Calculations on a 2D form of InI (biaxially strained in plane by -0.8%) with GGA-PBE yield an ionization potential of 4.59 eV.
With r²SCAN, we obtain for TaVN2 [P-6m2] (-1% isotropic strain within the (0001) plane) a length of lattice vector a of 2.829 Å, a c of 5.542 Å, a crystal density of 11.23 g/cm³, an avg. NN distance r_NN of 2.117 Å, a minimum first-shell distance around V of 2.090 Å and a longest center-to-vertex distance in the V coordination polyhedron of 2.090 Å.
With SevenNet-0 (machine-learned potential), we obtain for PbB2GeO6 [R-3] a formation enthalpy of -2.00 eV/atom.
With PBE+D3(BJ), we obtain for Bi4P3Cl3 [C2/m] (-2.25% biaxial strain in the (001) plane) a longest center-to-vertex distance in the P coordination polyhedron of 2.842 Å and a perpendicular strain ε_⊥ along the (001) normal of 2.461 %.